As in the Mo Σ17 (530)[001] symmetric tilt GB (bcc), Mo substitutional site, 0.5 Å off the boundary plane, 1 solute/0.87 nm² | r²SCAN (remark: this method missed its lab check) | E_seg relative to a substitutional site in bulk Mo (negative if bound) -1.03 eV